Crystal	Symmetry	Case	expt.	Theory	Remark	Result
chalcopyrite-type ZnSnP₂	-	-	-	r²SCAN+rVV10	-	magnetic moment 0.00 Bohr magnetons per atom
rhombohedral SrIrBe₂	#166	-	-	r2SCAN	-	magnetic moment 0.00 Bohr magnetons per atom
hexagonal CsPt₃	#194	-	-	PBE	-	magnetic moment 0.00 Bohr magnetons per atom
rhombohedral BiCdO₂Cl(0001) surface	#166	-	-	r²SCAN+rVV10	-	ionization potential 8.41 eV
SiO2: α-quartz with 1 C and 2 H added, in charge state +2, structure ea270c	-	-	-	our DFT code (PBEsol)	-	net change in energy since the start -0.28 eV
NbSiSb	P4/nmm	interstitial H	-	r2SCAN	-	binding energy for single-H insertion -1.15 eV; relaxation volume Ω_rel of an interstitial hydrogen atom 3.7 Å^3; ΔM_tot of the cell on adding one H atom 0.00 μ_B
tetragonal La₃Sc₂Ge₃(001) surface	#123	-	-	r2SCAN	-	specific surface energy 0.67 J m-2
Si: the Si(001) surface with 1 P and 1 H added, structure a58c25	-	-	-	our DFT code (PBEsol)	-	net change in energy since the start -0.03 eV
trigonal V₃GaB₅	#164	-	-	r2SCAN	-	magnetic moment 0.00 Bohr magnetons per atom
tetragonal NbRuBi	#139	-	-	r²SCAN+rVV10	-	crystallographic density D_x 10.21 g/cm^3; cohesive energy of the solid 5.34 eV/atom; electronic density of states at the Fermi level N(E_F) 0.479 per eV per atom
Ir Σ5(310) STGB with O segregation	-	-	-	VASP (PBEsol)	-	grain boundary energy per unit area 0.596 J m-2; segregation energy of the least favorably bound solute -1.83 eV; expansion normal to the grain boundary 0.687 Å
triclinic ordered Na₁.₂Li₂.₈SiO₄	#1	-	-	r2SCAN	-	mean atomic volume 10.3 Å³ per atom
cubic Ca₃CdS₄	#221	-	-	G₀W₀@r²SCAN	-	lowest direct QP gap from one-shot GW starting from r2SCAN 1.98 eV; E_g,dir − E_g (G0W0 on r2SCAN) 0.40 eV
tetragonal HoPtCuSi₂	#129	point defect Hᵢ	-	PBEsol	4f moments left out	binding energy for single-H insertion -0.30 eV; relaxation volume Ω_rel of an interstitial hydrogen atom 2.2 Å^3; ΔM_tot of the cell on adding one H atom 0.00 μ_B
NbN gate on 1.8-nm-thick HfO₂ and 1-nm-thick SiO₂ with 1 aluminum atom(s) in the capping plane, 3 nitrogen atom(s) in the oxygen plane and 2 vacant site(s) in the second plane	-	-	-	PBEsol	-	W_sep 6.40 J m-2
hexagonal AcPd₂Ga₃	#191	-	-	r2SCAN	-	formation energy from the elements -0.75 eV/atom
cubic Pb	#225	-	-	PBE	-	formation energy from the elements 0.00 eV/atom
NaBaAl4O6N	Pna21	-	-	PBEsol	-	mean atomic volume 12.5 Å³ per atom
cubic Ca₂PtIn	#225	-	-	PBE	-	mean atomic volume 24.5 Å³ per atom
trigonal Pb(OH)₂(112̄0) surface	#164	-	-	r²SCAN+rVV10	perhaps lowered by a distortion	specific surface energy 0.11 J m-2
tetragonal LiZn₂GaO₄	#121	-	-	r²SCAN+U, scaled to measurement	-	photoluminescence (PL) emission energy of divalent manganese from r2SCAN with a Hubbard U correction 2.42 eV
trigonal Ca₂Ni₄Al₉Si₅	#164	-	-	r2SCAN	-	crystallographic density D_x 3.41 g/cm^3; signed distance to the hull of all other phases (positive above) 34 meV atom⁻¹; cohesive energy of the solid 4.38 eV/atom; electronic density of states at the Fermi level N(E_F) 0.13 per eV per atom
hexagonal CaThNi₄	#191	point defect Hᵢ	-	r2SCAN	-	binding energy for single-H insertion 0.16 eV; relaxation volume Ω_rel of an interstitial hydrogen atom -1.1 Å^3; ΔM_tot of the cell on adding one H atom 0.00 μ_B
Pt2O3F2	I41	no spin	-	r2SCAN	-	formation energy from the elements -0.85 eV/atom
orthorhombic NaNbO(SeO₃)₂	#36	-	-	r²SCAN+rVV10	-	crystallographic density D_x 4.25 g/cm^3; signed distance to the hull of all other phases (positive above) -17 meV atom⁻¹; cohesive energy of the solid 4.75 eV/atom
monoclinic Ac₃SbSe₃	#9	-	-	r²SCAN+rVV10	-	crystallographic density D_x 7.94 g/cm^3; signed distance to the hull of all other phases (positive above) 0 meV atom⁻¹; cohesive energy of the solid 5.33 eV/atom
orthorhombic Pt₄Cd₄Si(010) surface	#65	-	-	PET-MAD, on a structure that it relaxed and DFT didn't	-	COOH adsorption energy from relaxation with a machine-learned potential -0.67 eV; HCOO adsorption energy from relaxation with a machine-learned potential -1.76 eV; adsorption energy difference E_ads(COOH) − E_ads(HCOO) from MLIP relaxations 1.09 eV
tetragonal Ba₂OsO₄	#139	-	-	r²SCAN+rVV10	-	formation energy from the elements -2.29 eV/atom
monoclinic La₂LuScO₆	#12	-	-	r2SCAN	-	modulus of rigidity (G) 74 GPa; Young modulus 191 GPa
trigonal K₃BaH₅	#164	point defect V_H⁰	-	r2SCAN	-	E_vac (most electronegative element) 0.99 eV; total magnetic moment change ΔM upon vacancy formation 1 μ_B
FeO2	P42/mnm	-	-	r2SCAN	-	magnetic moment 0.00 Bohr magnetons per atom
monoclinic RbGeBr₃	#7	-	RbGeBr3 (perovskite): band gap = 2.74 eV	HSE06	-	calculated E_gap 2.51 eV